DFT results

When MgSiO3 in R32 is calculated with mBJ, the direction-averaged hole mass mh (harmonic mean) is 3.342 m_e.
We ran WC+SOC on In₄TaHf in P4/mmm, no. 123 and found that its near-Fermi-level density of states (DOS, window half-width ≈ 0.2 eV) is 0.459 states/eV per atom.
We ran DFT-HSE06 on Au₃AsS₄ in Pmn2₁, no. 31 (remark: doubtful: it relaxed to a cell whose proportions differ from the given one's by over 8%) and found that its calculated Eg (direct) is 0.589 eV and its direction-averaged hole mass mh (harmonic mean) is 0.688 m_e.
We ran DFT-HSE06 on SnTiO₄ in I4̄m2, no. 119 and found that its calculated Eg (direct) is 4.299 eV.